DFT results

We ran r2SCAN+rVV10 on Al2Nb (Pmmn) and found that its volume is 16.9 Å³/atom.

When Mg2BeCd3Te6 (P3m1) is calculated with r2SCAN+SOC, the volume is 32.7 Å³/atom.

We ran PET-OMAD-S (machine-learned potential) on BiAuNaCs (Ama2) and found that its volume is 37.0 Å³/atom.

We ran LDA on Ag3K2RbSb2 (R-3m) and found that its volume is 28.6 Å³/atom.

We ran GGA-PBEsol on Pd2TiLa (P4/mmm) and found that its volume is 18.9 Å³/atom.

When Cd5S3Se2 (I-4m2) (-2% uniaxial strain along [001]) is calculated with GGA-PBEsol, the volume is 25.9 Å³/atom.

We ran PET-OMat-S (machine-learned potential) on NiHf6Ge2 (P-62m) and found that its volume is 19.1 Å³/atom.

When Ba2AuP (R-3m) is calculated with PET-MAD-S 1.6+D3(BJ) (machine-learned potential), the volume is 35.5 Å³/atom.

We ran GGA-PBEsol on Si4C3Ge (Pmm2) (at 12 GPa) and found that its volume is 11.5 Å³/atom.

When CrAuSe2 (R3m) is calculated with HSE12s, the volume is 21.1 Å³/atom.

When ZnInTlSiTe4 (I222) (uniaxial strain ε = +0.5% along [100]) is calculated with r²SCAN, the volume is 31.0 Å³/atom.

When ordered Mg0.5Zn0.5Pt3 (Fm-3m) is calculated with PET-OMAD-S (machine-learned potential), the volume is 14.8 Å³/atom.

When MoC (P2_1/m) is calculated with r²SCAN, the volume is 11.2 Å³/atom.

We ran r²SCAN on Sr3Ba3As2PBr3 (Cm) ((010) biaxial strain, ε = +1.2%) and found that its volume is 36.2 Å³/atom.

We ran r2SCAN+rVV10 on Pb3BaO4 (I4mm) (remark: doubtful: it relaxed to a cell whose proportions differ from the given one's by over 8%) and found that its volume is 19.9 Å³/atom.

We ran PET-MAD-S 1.6 (machine-learned potential) on Ir5ZnAl4 (P4/mmm) and found that its volume is 13.5 Å³/atom.